DFT results

- oxygen vacancy (V_O) close to the interface between amorphous HfO2 and amorphous In3GaZn2O8, distance to interface 2 = 1.2 Å, in a-HfO2, Hf coordination number 3: TASK (remark: one site in one model; shallow levels aren't counted; the defect moves or rebonds away from this site; a lower structure may be missing) stable charge state across the a-In3GaZn2O8 band gap 2 e
- substitutional Sn on an In site with added H near the amorphous Al2O3/amorphous In3GaZn2O8 interface, in the amorphous In3GaZn2O8, 2.4 Å away from interface 1: r2SCAN meta-GGA (remark: one site in one model; shallow levels aren't counted) stable charge state across the a-In3GaZn2O8 band gap 2 e